Computed values

At the PET-OMat-S (machine-learned potential) level, Fe$_7$GaN$_2$ (P4/mmm) shows a bulk modulus B$_0$ of 139 GPa.
According to r²SCAN, F$_6$NaPdTl$_2$ (I4/mmm) has a density of states within about 0.2 eV of the Fermi energy of 0.507 states/eV per atom.
At the GGA-PBEsol level, CaGe$_2$Rh$_3$ (P6/mmm) shows a G$_{Hill}$ of 81.79 GPa, a Young's modulus E in the Hill approximation of 208.7 GPa, a C11 of 237.0 GPa, a C12 of 74.33 GPa, a C13 of 123.7 GPa and a C33 of 314.7 GPa.
According to MS-PBEl, ZrTiPd2 (P4/mmm) (-1.5% biaxial strain in the (001) plane) has a V/N of 16.8 Å³ per atom.
According to GGA-PBEsol, Co$_3$FeMnNi$_3$ (Cccm) ((001) in-plane biaxial strain of +2%, no out-of-plane cell relaxation) has a density of states within about 0.4 eV of the Fermi energy of 1.237 states/eV per atom, a spin polarization near E$_F$ of -14.81 %, a largest local spin magnetic moment μ$_{spin}$ of 2.838 μB, a strain energy per atom of 10.32 meV per atom and an average in-plane stress (tensile positive) of 7.382 GPa.
According to LDA, Hf$_2$IrMn$_3$ (R$\bar{3}$m) (two-up, one-down spin sequence) (remark: doubtful) has a V/N of 13.9 Å³ per atom.
According to HSE, BrCl$_3$CsFr$_3$ (Amm2) has a density of 4.354 g/cm3, an average distance from each atom to its closest neighbor of 3.573 Å, a cell parameter a of 5.101 Å, a cell length b of 14.46 Å, a lattice parameter c of 10.22 Å and a ⟨d⟩ from the Cs site to its 6 NNs of 3.586 Å.
At the MACE-MPA-0 (machine-learned potential) level, Co$_3$GaHf$_2$ (R$\bar{3}$m) shows a bulk modulus B$_0$ of 177 GPa.
At the r²SCAN level, GeNO$_2$Sc (Imma) shows a calculated band-gap energy of 1.57 eV.
According to PBEsol+SOC, FeMg$_2$NPd (P4/mmm) has a calculated band-gap energy of 0.00 eV.
According to r²SCAN, Nb11W (Immm) (at 10 GPa) has a calculated band-gap energy of 0.00 eV.
According to HISS, TaCo (Pm-3m) (remark: not the ground state) has a magnetic moment per atom of 0.98 μ_B/atom.
At the r²SCAN level, BeMg$_2$Te$_3$ (Cmc2$_1$) shows a formation enthalpy of -0.83 eV atom⁻¹.
According to r²SCAN, Al$_3$MoRu$_4$ (P4/mmm) has a V/N of 13.6 Å³ per atom.
According to HSE06+D3(BJ), S$_4$TaY (P2/m) (remark: doubtful) has a conduction-band effective mass of 0.41 m0.
At the HSE level, AsIn$_2$PS$_6$ (Pmmn) shows a formation enthalpy of -0.18 eV atom⁻¹.
According to r²SCAN, Al5P4As (R-3m) has a V/N of 16.5 Å³ per atom.
According to PET-OMat-S (machine-learned potential), TlSiP (R3m) has a formation enthalpy of 0.19 eV atom⁻¹.
According to rMS-RPBEl, AlC$_4$Cs$_2$GaO$_{12}$ (P$\bar{1}$) (remark: doubtful) has a directional harmonic mean hole mass ⟨1/m$_h$*⟩⁻¹ of 5.646 m0.
At the MACE-MPA-0 (machine-learned potential) level, Ir$_4$Mn$_5$ (I4/mmm) (at a pressure of 6 GPa) (remark: not the ground state) shows a V/N of 12.4 Å³ per atom.
According to r2SCAN0, PbSeSnTe (P4mm) (remark: doubtful) has a calculated direct band gap of 1.004 eV.
According to r²SCAN, Lu2SnO (P4/nmm) (+4.5% uniaxial strain along [110], other dimensions held) has an average distance from each atom to its closest neighbor of 2.478 Å, a shortest bond length from O to its first coordination sphere of 2.233 Å and a maximum first-shell O–neighbour separation r$_{max}$ of 2.326 Å.
At the SevenNet-l3i5 (machine-learned potential) level, Sr2LaTaO6 (R-3) shows a G$_{Hill}$ of 46.36 GPa, a Young's modulus E in the Hill approximation of 122.7 GPa, a C11 of 205.4 GPa, a C12 of 97.40 GPa, a C13 of 68.14 GPa and a C33 of 172.1 GPa.
According to GGA-PBEsol, Ga$_6$LiNi (P4/mmm) has a formation enthalpy of -0.21 eV atom⁻¹.
At the GGA-PBEsol level, CrMoO$_3$ (R$\bar{3}$c) shows a magnetic moment per atom of 0.73 μ_B/atom.
At the PET-MAD-S 1.6+D3(BJ) (machine-learned potential) level, BrC$_3$N (P2$_1$/m) (remark: without LO-TO splitting) shows a highest phonon wavenumber at q = 0 (without LO–TO splitting) of 2299 cm^-1.
At the BEEF-vdW level, As$_2$GeTi$_4$Zr$_2$ (Amm2) (at a pressure of 1.5 GPa) shows a density of states within about 0.2 eV of the Fermi energy of 0.524 states/eV per atom.
At the GGA-PBEsol level, BiPbRb (P6$_3$mc) (+1% biaxial strain parallel to (11$\bar{2}$0)) shows a strain energy per atom of 0.734 meV per atom and an average in-plane stress (tensile positive) of 0.296 GPa.
According to TASK, Br$_6$Rb$_2$Se (Fm$\bar{3}$m) (in the unit cell of Rb$_2$SeCl$_6$) has a directional harmonic mean hole mass ⟨1/m$_h$*⟩⁻¹ of 1.471 m0.
At the r²SCAN level, CoPd$_2$Pt (Pmm2) shows a density of states within about 0.2 eV of the Fermi energy of 0.825 states/eV per atom, an average Fermi velocity of 3.917 10⁵ m/s, a spin polarization near E$_F$ of -47.36 %, a G$_{Hill}$ of 65.00 GPa, a Young's modulus E in the Hill approximation of 175.9 GPa and a largest local spin magnetic moment μ$_{spin}$ of 2.287 μB.
According to GGA-PBEsol, Rb2In2PbSn (P4mm) (remark: doubtful) has a density of states within about 0.2 eV of the Fermi energy of 0.201 states/eV per atom.
At the vdW-DF-C09 level, ordered MoS$_{0.5}$Se$_{1.5}$ (Pmm2) (remark: doubtful: it includes the strain energy of another functional's geometry) shows a formation enthalpy of -0.83 eV atom⁻¹.